DFT (r2SCAN) predicts that Mg2ZnO3 (space group I4/mmm) (uniaxially strained by -2.4% along [110]) has an atomic volume of 9.3 Å3/atom.